Computed values

| Compound | Space group | Case | Functional | Cell volume per atom [Å³ per atom] |
|---|---|---|---|---|
| monoclinic GeNbO4 | P2_1/c, monoclinic | - | r²SCAN | 13.0 |
| orthorhombic CoZn | Pnma, orthorhombic | - | PBEsol | 11.6 |
| Ga3WN5 | Pc | no spin | r²SCAN | 11.5 |
| CaY6Co7C7 | P42/mmc | - | r²SCAN | 15.4 |
| trigonal ScAlNb2Te6 | P-3m1, trigonal | - | HSE06+D3 | 26.6 |
| triclinic BiSi2Se6 | P-1, triclinic | - | r²SCAN+rVV10 | 30.6 |
| cubic YMn4Sn | F-43m, cubic | - | r²SCAN | 18.3 |
| tetragonal MgFeAg2 | P4/mmm, tetragonal | - | r²SCAN | 16.2 |